First-principles data

compound & case & theory & remark & Cu 4s share of the extra electron's orbital in the fragmented anion [%] & N 2p share of the extra electron's orbital in the fragmented anion [%] & share of the extra electron's orbital in the fragmented anion that lies outside the free atoms' occupied shells [%] & root-mean-square radius of the extra electron's orbital in the fragmented anion [Å] \\
\hline
gaseous Cu(nacnac)(OH2) & name: aqua(N,N'-dimethyl-2,4-pentanediiminato)copper & ωB97M-V//ωB97X-D3(BJ) & the ion is at best metastable & 66 & 4 & 22 & 2.8 \\